Computed values

r2SCAN on HSE06 geometries predicts that As on O's site in wurtzite ZnO in P63mc (charge +1, spin 1, about C1 symmetry, nucleus: O with 4 Zn at 1.92 to 1.99 Å, 3.34 Å from the atom with the most spin) has a ¹⁷O quadrupole coupling constant of -0.84 MHz and a ∫(ρ↑ − ρ↓) dV over the atom's Voronoi cell of 0.063 electrons.

PBEsol on HSE06 geometries predicts that a v_O-H_i pair in A-type La2O3 (charge -2, spin 3/2, on the O site with 4 La at a mean 2.39 Å, about C3v symmetry, nucleus: O with 4 La at 2.31 to 2.46 Å, 2.41 Å from the atom with the most spin, mean of 3 alike) (remark: the ground state is unsure; the sign means little, as η is near 1) has a ¹⁷O quadrupole coupling constant of 1.06 MHz.

r2SCAN on HSE06 geometries gives Al on Si's site in alpha-quartz SiO2 in P3221 (charge +1, spin 1, about C2 symmetry, nucleus: O with 1 Si at 1.69 Å and 1 Al at 1.80 Å, with the most spin, mean of 2 alike) (remark: HSE06, which gave the structure, may spread the hole too far) a ¹⁷O quadrupole coupling constant of -8.38 MHz and a ∫(ρ↑ − ρ↓) dV over the atom's Voronoi cell of 0.568 electrons.

DD-PBE0 on HSE06 geometries gives the Sn_Ti defect in anatase TiO2 in No. 141 (charge +1, spin 1/2, about C2v symmetry, nucleus: O with 3 Ti at 1.92 to 1.99 Å, 2.71 Å from the atom with the most spin, mean of 4 alike) (remark: the sign means little, as η is near 1) a ¹⁷O quadrupole coupling constant of 1.15 MHz.

r2SCAN on HSE06 geometries gives the Si_Hf defect in zircon-type HfSiO4 (charge -1, spin 1/2, about C1 symmetry, nucleus: O with 1 Si at 1.61 Å and 1 Hf at 2.02 Å, 2.52 Å from the atom with the most spin) a ¹⁷O quadrupole coupling constant of -3.16 MHz and a ∫(ρ↑ − ρ↓) dV over the atom's Voronoi cell of 0.034 electrons.

r2SCAN on HSE06 geometries gives N on O's site in InGaZnO4 in P2/m (Ga and Zn ordered in rows, charge 0, spin 1/2, on the O site with 2 Ga and 2 Zn at a mean 2.03 Å, about Cs symmetry, nucleus: O with 2 Ga at 1.88 to 2.20 Å and 2 Zn at 1.97 to 1.98 Å, 2.77 Å from the atom with the most spin, mean of 2 alike) a ¹⁷O quadrupole coupling constant of 2.83 MHz and a ∫(ρ↑ − ρ↓) dV over the atom's Voronoi cell of 0.035 electrons.

r2SCAN on HSE06 geometries predicts that Mo on Hf's site in monoclinic HfO2 in P21/c (charge 0, spin 1, about C1 symmetry, nucleus: O with 2 Hf at 2.04 to 2.11 Å and 1 Mo at 2.05 Å, 2.05 Å from the atom with the most spin) has a ¹⁷O quadrupole coupling constant of -2.85 MHz and a ∫(ρ↑ − ρ↓) dV over the atom's Voronoi cell of 0.081 electrons.

r2SCAN on HSE06 geometries gives a Si_Ga-O_i pair in beta-Ga2O3 (charge 0, spin 1/2, on the Ga site with 4 O at a mean 1.84 Å, about C1 symmetry, nucleus: O with 3 Ga at 1.81 to 1.94 Å, 4.43 Å from the atom with the most spin) (remark: this charge is never the stable one) a ¹⁷O quadrupole coupling constant of 6.29 MHz and a ∫(ρ↑ − ρ↓) dV over the atom's Voronoi cell of 0.021 electrons.

HSE06 gives a Ge_Al-v_O pair in sapphire (Al2O3) (charge 0, spin 1/2, about C1 symmetry, nucleus: O with 3 Al at 1.84 to 1.97 Å and 1 Ge at 1.95 Å, 1.95 Å from the atom with the most spin) (remark: the sign means little, as η is near 1) a ¹⁷O quadrupole coupling constant of 2.31 MHz and an asymmetry parameter η of 0.94.

r2SCAN on HSE06 geometries gives a vacancy of Si in Si2N2O in Cmc21 (charge -3, spin 1/2, about C1 symmetry, nucleus: O with 2 Si at 1.61 to 1.67 Å, 2.73 Å from the atom with the most spin) a ¹⁷O quadrupole coupling constant of -4.33 MHz and a ∫(ρ↑ − ρ↓) dV over the atom's Voronoi cell of 0.009 electrons.

r2SCAN on HSE06 geometries predicts that the v_Zr defect in monoclinic ZrO2 (charge -1, spin 1/2, about C1 symmetry, nucleus: O with 1 O at 1.31 Å and 2 Zr at 2.20 to 2.39 Å, 1.31 Å from the atom with the most spin) (remark: the state is in doubt) has a ¹⁷O quadrupole coupling constant of -13.8 MHz and a ∫(ρ↑ − ρ↓) dV over the atom's Voronoi cell of 0.327 electrons.

r2SCAN on HSE06 geometries predicts that the Al_Ti defect in tetragonal SrTiO3 in No. 140 (charge 0, spin 1/2, about C1 symmetry, nucleus: O with 2 Ti at 1.91 to 2.04 Å and 2 Sr at 2.65 to 2.73 Å, 2.72 Å from the atom with the most spin) (remark: this charge is never the stable one; some of the distortion may be the host's own) has a ¹⁷O quadrupole coupling constant of -1.32 MHz and a ∫(ρ↑ − ρ↓) dV over the atom's Voronoi cell of 0.068 electrons.

r2SCAN on HSE06 geometries predicts that a v_O-H_i pair in quartz-type GeO2 (charge 0, spin 1/2, about C1 symmetry, nucleus: O with 2 Ge at 1.74 to 1.79 Å, 4.25 Å from the atom with the most spin) (remark: this charge is never the stable one) has a ¹⁷O quadrupole coupling constant of -6.25 MHz and a ∫(ρ↑ − ρ↓) dV over the atom's Voronoi cell of 0.067 electrons.

r2SCAN on HSE06 geometries predicts that the N_i defect in bixbyite In2O3 in No. 206 (charge 0, spin 1/2, about C1 symmetry, nucleus: O with 4 In at 2.14 to 2.25 Å, 2.78 Å from the atom with the most spin) has a ¹⁷O quadrupole coupling constant of 2.13 MHz and a ∫(ρ↑ − ρ↓) dV over the atom's Voronoi cell of 0.021 electrons.